{"compound": "AsGaInP", "space_group": "P-4m2", "system": "under biaxial strain of -0.75% in the (001) plane", "method": "PET-MAD-S 1.6 (machine-learned potential)", "strain energy [meV per atom]": 0.825, "mean biaxial stress (tension positive) [GPa]": -0.734}
{"compound": "As4CaMgZn4", "space_group": "P2/m", "system": "under biaxial strain of -3.6% in the (001) plane", "method": "PBEsol", "strain energy [meV per atom]": 21.63, "mean biaxial stress (tension positive) [GPa]": -5.102}
{"compound": "cubic rubidium cadmium fluoride", "system": "[001]–[110] shear strain: +0.75%", "method": "PBE+SOC", "strain energy [meV per atom]": 0.072, "shear stress [GPa]": 0.163}
{"compound": "C (carbon)", "system": "freestanding sheet, uniaxial ΔL/L0 = +0.75% along the in-plane direction orthogonal to a shortest lattice vector", "method": "SCC-DFTB+LJ (tight binding)", "strain energy [meV per atom]": 1.802, "in-plane uniaxial stress (+ tensile, − compressive) [N/m]": 2.891}
{"compound": "Ga3AlAs4", "space_group": "P3m1", "system": "+2.4% uniaxial strain along [0001]", "method": "PBEsol", "strain energy [meV per atom]": 5.532, "uniaxial tensile stress (negative in compression) [GPa]": 3.210}
{"compound": "Mo2W", "space_group": "P-3m1", "system": "under biaxial strain of +3.6% in the (0001) plane", "method": "PET-OMat-S (machine-learned potential)", "strain energy [meV per atom]": 53.15, "mean biaxial stress (tension positive) [GPa]": 14.56}
{"compound": "FeNiSi2", "space_group": "P21", "system": "under biaxial strain of -4.5% in the (001) plane", "method": "MACE-MPA-0 (machine-learned potential)", "strain energy [meV per atom]": 67.12, "mean biaxial stress (tension positive) [GPa]": -24.02}
{"compound": "rock-salt indium arsenide", "space_group": "Fm-3m", "system": "+1.6% strain applied along the [110] axis", "method": "GFN1-xTB (tight binding)", "strain energy [meV per atom]": -0.397, "uniaxial tensile stress (negative in compression) [GPa]": -0.228}
{"compound": "PbSb2O6-type strontium metaantimonate", "space_group": "P-31m", "system": "under biaxial strain of -1.2% in the (0001) plane", "method": "PBE", "strain energy [meV per atom]": 3.902, "mean biaxial stress (tension positive) [GPa]": -3.287}
{"compound": "AuGaScY", "space_group": "P-43m", "system": "under biaxial strain of +0.8% in the (001) plane", "method": "PET-OMAD-S (machine-learned potential)", "strain energy [meV per atom]": 0.615, "mean biaxial stress (tension positive) [GPa]": 0.604}
{"compound": "C8Hf4W3Zr", "space_group": "Cm", "system": "under biaxial strain of -2.4% in the (001) plane", "method": "PBEsol", "remark": "doubtful", "strain energy [meV per atom]": 26.54}
{"compound": "alpha-beryllium chloride", "system": "(100)-plane biaxial strain: +2%, cell clamped out of plane", "method": "MACE-MPA-0+D3(BJ) (machine-learned potential)", "strain energy [meV per atom]": 2.493, "mean biaxial stress (tension positive) [GPa]": 0.814}
{"compound": "AgCuIn4", "space_group": "I422", "system": "+2% strain applied along the [001] axis", "method": "r2SCAN", "remark": "doubtful", "strain energy [meV per atom]": 1.089}
{"compound": "BaO12P4Sr", "space_group": "P2/m", "system": "[100]–[010] shear strain: +2.25%", "method": "PBEsol", "strain energy [meV per atom]": 2.107, "shear stress [GPa]": 2.743}
{"compound": "ordered Sc0.5In0.5N", "space_group": "C2/m", "system": "(001)-plane biaxial strain: -2.25%, cell clamped out of plane", "method": "PBEsol", "remark": "doubtful", "strain energy [meV per atom]": 18.97}
{"compound": "O9SnSr3Ti2", "space_group": "P4/mmm", "system": "under biaxial strain of +4.5% in the (001) plane", "method": "rigid-ion Morse (force field)", "strain energy [meV per atom]": 38.80, "mean biaxial stress (tension positive) [GPa]": 10.16}
{"compound": "As2Ga4PSb", "space_group": "Pm", "system": "under biaxial strain of -1.5% in the (100) plane", "method": "PBEsol", "strain energy [meV per atom]": 5.418, "mean biaxial stress (tension positive) [GPa]": -2.395}
{"compound": "AlGaPSb", "space_group": "Pmm2", "system": "[010]–[001] shear strain: +6.75%", "method": "PET-OMAD-S (machine-learned potential)", "strain energy [meV per atom]": 14.50, "shear stress [GPa]": 2.805}
{"compound": "SnSi7", "space_group": "P-43m", "system": "+1% biaxial strain in the (001) plane", "method": "MS2", "strain energy [meV per atom]": 2.165, "mean biaxial stress (tension positive) [GPa]": 1.608}
{"compound": "Janus SSeSn", "space_group": "P3m1", "system": "under biaxial strain of +0.8% in the (0001) plane", "method": "PET-OMat-S+D3(BJ) (machine-learned potential)", "strain energy [meV per atom]": 1.112, "mean biaxial stress (tension positive) [GPa]": 0.816}
{"compound": "BaSrTi2O6", "space_group": "Fm-3m", "system": "-2.4% biaxial strain in the (110) plane", "method": "CHGNet 0.3.0 (machine-learned potential)", "strain energy [meV per atom]": 14.70, "mean biaxial stress (tension positive) [GPa]": -8.006}
{"compound": "Lu2YSc3O9", "space_group": "P3m1", "system": "-1.5% biaxial strain in the (0001) plane", "method": "PET-MAD-S 1.6 (machine-learned potential)", "strain energy [meV per atom]": 5.391, "mean biaxial stress (tension positive) [GPa]": -4.908}
{"compound": "Ag8Cu7Al", "space_group": "P3m1", "system": "+1.5% uniaxial strain along [11-20], other dimensions held", "method": "PET-OMat-S (machine-learned potential)", "strain energy [meV per atom]": 1.474, "uniaxial tensile stress (negative in compression) [GPa]": 2.008}
{"compound": "FeNiPdPt", "space_group": "Pmmm", "system": "[010] axis strained by +2%, remaining dimensions unchanged", "method": "MACE-MPA-0 (machine-learned potential)", "strain energy [meV per atom]": 4.838, "uniaxial tensile stress (negative in compression) [GPa]": 5.538}